{"compound": "Cs2Hg2Br2ICl3", "space_group": "Pm", "method": "LDA", "remark": "doubtful: it includes the strain energy of another functional's geometry", "E_form [eV atom⁻¹]": -1.28}
{"compound": "CaHF", "space_group": "Pmc21", "method": "SCAN", "remark": "doubtful: it includes the strain energy of another functional's geometry", "E_form [eV atom⁻¹]": -2.43}
{"compound": "Sc2InAlN4", "space_group": "P4mm", "method": "r²SCAN", "E_form [eV atom⁻¹]": -1.31}
{"compound": "YRh3P", "space_group": "I4mm", "method": "SG4", "remark": "doubtful: it includes the strain energy of another functional's geometry", "E_form [eV atom⁻¹]": -0.92}